RbKGa₂H₂ (rubidium potassium gallium hydride) (Cm); LDA (VWN) (remark: doubtful: it includes the strain energy of another functional's geometry); energy of mixing ΔE_mix (reference states: KGaH and RbGaH, both in space group R3̄m) 3.215 meV atom⁻¹